Simulation summary

We ran SevenNet-0 (machine-learned potential) on MgCd₂HgTe₄ (P3m1) (P3m1 configuration, 10% heteroatomic pairs) and found that its E_rel (reference: P3m1 ordering, 20% unlike pairs) is -0.423 meV/atom.
When TiCu₂Al₄ (R3̄m) is calculated with MACE-MPA-0 (machine-learned potential), the ΔEf is -0.24 eV/atom.